Simulation summary

AuCrTe2 (R-3m) was studied in r2SCAN+rVV10, where its electric field gradient (EFG) V_zz at gold nuclei equals -42.5 ×10²¹ V/m², its Au quadrupolar asymmetry parameter η_Q equals 0.00, its modulus of the gold nuclear quadrupole coupling e²Qq/h equals 562 MHz and its frequency of the uppermost Au NQR line equals 281 MHz.
Iridium-193 Mössbauer spectra of HfIrTa (Pmmn) was studied in r2SCAN, where its quadrupole splitting (QS) at the Ir site equals 4.52 mm/s, its electric field gradient (EFG) V_zz at iridium nuclei equals 28.7 ×10²¹ V/m² and its Ir quadrupolar asymmetry parameter η_Q equals 0.35.
Within r2SCAN+rVV10, AlRb6S4 (P6_3mc) is found to have a d_NN(Al–S) of 2.29 Å and a d_NN(Rb–S) of 3.31 Å.
Within r2SCAN with spin–orbit coupling, FePd2Pt3 (Cmmm) is found to have a local orbital moment on Fe for spin quantisation along the c axis of 0.084 μB and a Fe orbital moment for magnetization along the a axis of 0.073 μB.
Within r2SCAN, the 197Au Mössbauer spectrum of Cu2AuZn2 (C2/m) is found to have a quadrupole splitting (QS) at the Au site of -1.31 mm/s, an electric field gradient (EFG) V_zz at gold nuclei of -12.2 ×10²¹ V/m² and an Au quadrupolar asymmetry parameter η_Q of 0.21.
CdHgSr (P-6m2) was studied in r2SCAN, where its lowest volume plasmon energy E_p equals 2.06 eV and its above-plasmon transparency window width equals 0.00 eV.
Within G0W0 from r2SCAN, 2-manganese tetraphosphide (single point on the r2SCAN geometry) is found to have a computed band gap E_g of 0.78 eV. Measurements on MnP4 (monoclinic 8-layer (8L), C2/c) find a band gap of 0.28 eV (single crystal, thermal gap, twice the resistivity activation energy, resistivity vs temperature).
IrLaNi2 (R-3m) was studied in r2SCAN, where its modulus of the nickel nuclear quadrupole coupling e²Qq/h equals 2.06 MHz, its frequency of the uppermost Ni NQR line equals 1.03 MHz, its electric field gradient (EFG) V_zz at iridium nuclei equals 17.1 ×10²¹ V/m², its Ir quadrupolar asymmetry parameter η_Q equals 0.00, its modulus of the iridium nuclear quadrupole coupling e²Qq/h equals 338 MHz and its frequency of the uppermost Ir NQR line equals 169 MHz.
Within r2SCAN with spin–orbit coupling, CaSn4Te5 (Immm) (remark: The undoped crystal's own electrons and holes change the coefficient by 10 μV/K or more up to 10¹⁸ per cm³ at 600 K and up to 10¹⁹ at 900 K, and the second set's often at heavier doping and lower temperature too. Those values hang on the gap, and on giving electrons and holes the same relaxation time. r2SCAN usually makes a gap too narrow. HSE06 gives these bands a gap of 0.40 eV) is found to have a Seebeck coefficient along c at zero doping and T = 900 K of 73 μV/K.
Within r2SCAN, KNa2O15Si6Y (Imma) (evaluated at temperature T = 600 K) is found to have a 90% thermal conductivity accumulation frequency of 409 cm^-1.
Within r2SCAN with HSE06 band edges, S_F in orthorhombic barium difluoride (4c site (0.47, 0.25, 0.83), most favorable growth conditions for this defect) (remark: further charges may be stable) is found to have a defect formation energy E^f for a mid-gap Fermi level of 1.84 eV.
Within HSE06, H_i in chalcopyrite BeGeP2 is found to have a transition level (+/-) above E_v of 1.28 eV and a transition level (+/-) below E_c of 0.34 eV.
R-3m NaErS2(0001) on P-3m1 CaMg2Bi2(0001) was studied in r2SCAN+rVV10 with HSE06 band edges (remark: 4f levels left out; this method missed its lab check), where its CBO (NaErS2 relative to CaMg2Bi2) equals -0.29 eV.
The 193Ir Mössbauer spectrum of Ni3IrZn4 (Pmmm) was studied in r2SCAN, where its quadrupole splitting (QS) at the Ir site equals -0.16 mm/s, its electric field gradient (EFG) V_zz at iridium nuclei equals -0.95 ×10²¹ V/m² and its Ir quadrupolar asymmetry parameter η_Q equals 0.66.
Within r2SCAN+rVV10, CdCu2GeSeTe3 (Cm) is found to have an rms displacement of Cu along the a axis at 298 K of 0.132 Å, an rms displacement of Cu along the b axis at 298 K of 0.134 Å, an rms thermal displacement of Cu atoms parallel to c at 298 K of 0.138 Å, an rms displacement of Cd along the a axis at 298 K of 0.134 Å, an rms displacement of Cd along the b axis at 298 K of 0.132 Å and an rms thermal displacement of Cd atoms parallel to c at 298 K of 0.138 Å.
Within r2SCAN, CaIrIn3Ga (Pmma) is found to have an electric field gradient (EFG) V_zz at iridium nuclei of -2.69 ×10²¹ V/m² and an Ir quadrupolar asymmetry parameter η_Q of 0.69.
Within r2SCAN, Sr6TaO8 (Fm-3m) is found to have a n(Ta 5d) per atom summed over filled states of 2.4, a centre of gravity of the occupied Ta 5d states with respect to the top of the valence band of -7.06 eV, a n(O 2p) per atom summed over filled states of 5.2 and a centre of gravity of the occupied O 2p states with respect to the top of the valence band of -5.48 eV.
Within r2SCAN+rVV10, PaRb2Se4Sn (P2/m) is found to have an energy above the hull (EAH) of 16 meV/atom and a formation energy E_f calculated with spin–orbit coupling (SOC) of -1.333 eV per atom.
Within r2SCAN+rVV10, AuLaSTe (Pbcm) is found to have a modulus of the gold nuclear quadrupole coupling e²Qq/h of 420 MHz and a frequency of the uppermost Au NQR line of 214 MHz.
the Ag(100)/ML PtTe2 contact was studied in r2SCAN+rVV10, where its sheet-induced vacuum level shift equals 0.280 eV.
Nb_Mg in Mg3Nb2O8 (Cmce) (crystallographic site 4a located at 0, 0, 0) was studied in r2SCAN with HSE06 band edges, where its ZPL energy for hole capture by the +1 charge state equals 3.45 eV, its reorganisation energy λ for hole capture by a centre of charge +1 equals 0.71 eV, its avg. phonon energy (h⁺ capture at q = +1) equals 88 meV, its lower bound on the electron–phonon coupling strength (Huang–Rhys S) for hole capture at defect charge +1 equals 8.1, its classical nonradiative hole-trapping barrier (defect charge +1 before capture) equals 2.65 eV and its vertical emission energy for radiative hole capture by the +1 state equals 2.74 eV.
Within r2SCAN, MnRh2Ir (P4/mmm) is found to have an electric field gradient (EFG) V_zz at iridium nuclei of -3.88 ×10²¹ V/m², an Ir quadrupolar asymmetry parameter η_Q of 0.00, a modulus of the iridium nuclear quadrupole coupling e²Qq/h of 76.5 MHz and a frequency of the uppermost Ir NQR line of 38.2 MHz.
Within r2SCAN with HSE06 band edges, Sb_Ge in calcium metagermanate perovskite (Pnma) (growth conditions giving the lowest defect formation energy) (remark: further charges may be stable) is found to have a defect formation energy E^f for a mid-gap Fermi level of -0.56 eV.
Within HSE06+D3, spinel LiTi2O4 (Fd-3m) is found to have a spin magnetic moment of Ti of 0.58 μB.
Within r2SCAN+rVV10, BaCaZn (P4/nmm) is found to have a net spin moment of 0.00 μ_B/atom.
Within r2SCAN, LaN3Ta (C2/m) is found to have a N(E_F) including spin-orbit coupling of 0.22 per eV per atom and a cohesive energy with SOC of 6.45 eV per atom.
AgSe3SrY (Cmcm) was studied in HSE06 with spin–orbit coupling, where its undoped electrical conductivity over relaxation time at 900 K equals 1.2e-05 ×10¹⁸ per Ω m s.
Within r2SCAN+U, Bi2MnO6Zn (R3) is found to have an rms thermal displacement of O atoms parallel to c at 298 K of 0.086 Å and an rms vibrational amplitude of oxygen in a direction perpendicular to c at 298 K of 0.089 Å.
Within r2SCAN with HSE06 band edges, La_W in triclinic La2O9W2 (2i, frac. coords. 0.34 0.35 0.8, growth conditions minimizing the defect's E_form) is found to have a defect formation energy ΔH_D,q (q = +3, E_F = E_V) of 1.69 eV, a defect formation energy ΔH_D,q (q = +2, E_F = E_V) of 2.31 eV, a defect formation energy ΔH_D,q (q = +1, E_F = E_V) of 3.44 eV, a defect formation energy ΔH_D,q (q = 0, E_F = E_V) of 5.18 eV, a defect formation energy ΔH_D,q (q = -2, E_F = E_V) of 9.14 eV and a defect formation energy ΔH_D,q (q = -3, E_F = E_V) of 10.86 eV.
Ti2MnPt3 (P4/mmm) was studied in r2SCAN, where its Ti quadrupolar asymmetry parameter η_Q equals 0.00, its modulus of the titanium nuclear quadrupole coupling e²Qq/h equals 0.288 MHz and its frequency of the uppermost Ti NQR line equals 0.062 MHz.
Within r2SCAN, NPtV2 (R-3m) (remark: The state that began with all its spins parallel has lost its moments, and lies 5.4 meV per spin above this order in r2SCAN, which is far less than parallel spins do in the model. So its spins don't follow the model, and none of these values can be relied on) is found to have a Weiss temperature of -552 K and a fastest spin-wave speed of 48 km s⁻¹.
CoPt (Cmcm) was studied in r2SCAN, where its Co quadrupolar asymmetry parameter η_Q equals 0.88, its electric field gradient (EFG) V_zz at platinum nuclei equals -8.18 ×10²¹ V/m² and its Pt quadrupolar asymmetry parameter η_Q equals 0.06.